With r2SCAN, we obtain for Au3 Ga4 Pd1 Sr2 (No. 115) an absolute value of eQV_zz/h at the palladium nucleus of 116 MHz and a highest pure quadrupole resonance frequency of palladium of 34.9 MHz.

Calculations on BaNi2Si (Pmmn) with r2SCAN yield a formation energy from the elements of -0.5 eV/atom.

With HSE06, we obtain for C₁₇H₁₃BrN₄O₂S (No. 2) a calculated energy band gap of 3.5 eV.

With r2SCAN, we obtain for ordered W₀.₇₅Mo₀.₂₅ (No. 139) a formation energy from the elements of 0.0 eV/atom.

With HSE06, we obtain for As1 H1 Li2 S4 (No. 31) a calculated direct band gap of 3.06 eV and a calculated energy gap including spin-orbit interaction of 2.82 eV.

Calculations on Ag1 Mg4 Pt1 (No. 12) with r2SCAN yield a density of states at the Fermi level with spin-orbit coupling of 0.28 per eV per atom.

Calculations on Ag2 Sb1 Se4 Sn1 (No. 139) with r²SCAN+rVV10 yield an interband ε_2 at 0.5 eV of 60, an interband ε_2 at 0.75 eV of 36, an interband ε_2 at 1 eV of 30, an interband ε_2 at 1.25 eV of 28, an interband ε_2 at 1.5 eV of 26 and an interband ε_2 at 2 eV of 19.

Calculations on La1 Re2 Si2 (No. 74) with r2SCAN yield a real part of the dielectric function at 633 nm of 15 and an ε_2 at 633 nm of 19.

With r2SCAN, we obtain for HfTi2Ir3 (P4/mmm) a real part of the dielectric function at 633 nm of 16 and an ε_2 at 633 nm of 26.

Calculations on Ga2 La3 Sr1 (No. 26) with r2SCAN yield a calculated energy band gap of 0.0 eV.

Calculations on Ce4NbO10 (R-3m) with r²SCAN+U yield an occupation n_2p per O atom of 4.7 and an O 2p-band center vs. E_F (occupied states) of -4.04 eV.

Calculations on Zr3IrAl3 (Cmcm) with r2SCAN yield a density of states at the Fermi level with spin-orbit coupling of 0.57 per eV per atom and an atomisation energy per atom including spin-orbit effects of 5.50 eV/atom.

Calculations on CaLaNi2 (Amm2) with r2SCAN yield a smallest nickel–nickel separation d_min of 2.42 Å, a distance between the nearest lanthanum and nickel atoms of 2.89 Å and a distance between the nearest calcium and nickel atoms of 2.97 Å.

With r²SCAN+rVV10, we obtain for h-boron nitride (No. 194) a shear elastic modulus of 97.6 GPa, an E of 239 GPa, a Poisson's ratio of 0.22, a volumetric mass density of 2.31 g cm⁻³, a bulk modulus of 34.5 GPa and a Ranganathan–Ostoja-Starzewski anisotropy index of 104. When BN (P63/mmc) is measured, the Young's modulus is 84 GPa (hexagonal, ceramic, hot-pressed, parallel direction), the Poisson's ratio is 0.1 (hexagonal, ceramic, hot isostatically pressed, porosity up to 2%), the density is 2.3 g/cm³ (hexagonal, theoretical full density) and the bulk modulus is 36.7 GPa (h-BN). When BN (cubic, F-43m) is measured, the shear modulus is 409 GPa (isotropic average).

With r2SCAN, we obtain for Ba1 Cu1 O6 Se2 (No. 31) a shear elastic modulus of 22.5 GPa, an E of 57.7 GPa, a Poisson's ratio of 0.28, a volumetric mass density of 4.77 g cm⁻³, a bulk modulus of 43.0 GPa and a Ranganathan–Ostoja-Starzewski anisotropy index of 0.39.

With r2SCAN, we obtain for CaMg2Au2Ga2 (R-3m) (remark: metallic, and in good metals electrons carry most of the heat) a B/G of 1.83, a longitudinal acoustic velocity of 3.95 km/s, a transverse elastic wave velocity v_t of 2.22 km/s, a v_m of 2.47 km/s, a Debye temp. of 269 K and a κ_L,min of 0.62 W/m·K.

Calculations on Br6 Na3 Sm1 (No. 148) with r²SCAN+rVV10 yield a density of states effective mass for electrons of 8.5 m₀, a N_c at 300 K of 6.3e+20 cm^-3, an energy difference between the first and second conduction bands of 0.00 eV, a hole effective mass of 4.0 m₀, a density of states effective mass of holes of 9.0 m₀ and an effective density of states in the valence band at 300 K of 6.7e+20 cm^-3.

With HSE06, we obtain for O7 Sr1 V2 Zn1 (No. 14) a calculated energy band gap of 4.4 eV.

Calculations on NaBi(CO3)2 (C2/c) with r2SCAN yield a conduction-band effective mass at 24° from the normal to the (001) plane of 1.6 m₀, an electron m* (∥ b) of 2.9 m₀ and a m_e* (5° from [10−1]) of 7.8 m₀.

Calculations on Co5 Ti1 Y4 (No. 123) with r2SCAN yield an optical reflectivity R at 450 nm of 50 %, an optical reflectivity R at 550 nm of 50 %, an optical reflectivity R at 633 nm of 51 % and an optical reflectivity R at 650 nm of 50 %.

Calculations on Co1 Cr2 Li2 O6 (No. 12) with r²SCAN+U yield an absolute value of eQV_zz/h at the cobalt nucleus of 16.2 MHz, a highest pure quadrupole resonance frequency of cobalt of 3.29 MHz, an electric field gradient V_zz at Cr of 4.41 ×10²¹ V/m², a (V_xx − V_yy)/V_zz at the Cr site of 0.50, an absolute value of eQV_zz/h at the chromium nucleus of 16.0 MHz and a highest pure quadrupole resonance frequency of chromium of 8.33 MHz.

With r2SCAN, we obtain for Ca1 Cu1 Se3 Y1 (No. 11) an occupation n_4d per Y atom of 1.9, an occupation n_3d per Cu atom of 9.8, an occupied Cu 3d band centre relative to the VBM of -2.12 eV, an occupation n_4p per Se atom of 5.0 and an occupied Se 4p band centre relative to the VBM of -3.07 eV.

With r²SCAN+U, we obtain for Cr1 Mn1 O6 W1 (No. 2) an occupation n_3d per Mn atom of 4.9, an occupied Mn 3d band centre relative to the VBM of -3.78 eV, an occupation n_3d per Cr atom of 4.1, an occupied Cr 3d band centre relative to the VBM of -2.35 eV, an occupation n_5d per W atom of 3.0 and an occupied W 5d band centre relative to the VBM of -5.26 eV.

Calculations on VNiRhGa (I-4m2) with r2SCAN yield a density of states at the Fermi energy of 0.36 per eV per atom.

Calculations on rock-salt nickel oxide with HSE06 yield a calculated energy band gap of 4.5 eV. Experiment gives it a band gap of 4.0 eV (NaCl type).

With r2SCAN, we obtain for B1 La2 Mn1 Pt6 (No. 166) a La 5d partial density of states at the Fermi level per eV per La atom of 0.42, a La 4f partial density of states at the Fermi level per eV per La atom of 0.045, a Mn 3d partial density of states at the Fermi level per eV per Mn atom of 0.27, a Pt 5d partial density of states at the Fermi level per eV per Pt atom of 0.14 and a B 2p partial density of states at the Fermi level per eV per B atom of 0.34.

Calculations on Ba2 Bi4 Rh3 (No. 69) with r²SCAN+rVV10 yield an electric field gradient V_zz at Ba of 12.4 ×10²¹ V/m², a (V_xx − V_yy)/V_zz at the Ba site of 0.01, an absolute value of eQV_zz/h at the barium nucleus of 71.0 MHz, a highest pure quadrupole resonance frequency of barium of 35.5 MHz, an electric field gradient V_zz at Bi of -42.8 ×10²¹ V/m² and a (V_xx − V_yy)/V_zz at the Bi site of 0.19.

Calculations on C5 Nb1 Ti5 (No. 12) with r2SCAN yield a shear elastic modulus of 167 GPa, an E of 406 GPa, a Poisson's ratio of 0.21, a volumetric mass density of 5.25 g cm⁻³, a bulk modulus of 235 GPa and a Ranganathan–Ostoja-Starzewski anisotropy index of 0.05.

With r2SCAN, we obtain for Al1 N1 O1 Zn1 (No. 29) a mean Bader atomic volume of zinc of 12.0 Å^3, a mean Bader atomic volume of aluminum of 3.7 Å^3, a mean Bader atomic volume of oxygen of 16.1 Å^3 and a mean Bader atomic volume of nitrogen of 16.2 Å^3.

Calculations on cesium diuranate (No. 12) with GW (G₀W₀@r²SCAN) yield a quasiparticle weight at the valence band maximum of 0.73 and a quasiparticle weight at the conduction band minimum of 0.70.

Calculations on As4 Ni1 Pd3 Sr2 (No. 115) with r2SCAN yield a real part of the dielectric function at 633 nm of -5.9 and an ε_2 at 633 nm of 8.8.

With r2SCAN, we obtain for Al3 Mn1 Rh2 Ti3 (No. 189) an occupation n_3d per Ti atom of 2.9, a Ti 3d-band center vs. E_F (occupied states) of -2.04 eV, an occupation n_3d per Mn atom of 6.0, a Mn 3d-band center vs. E_F (occupied states) of -1.75 eV, an occupation n_4d per Rh atom of 8.4 and a Rh 4d-band center vs. E_F (occupied states) of -3.10 eV.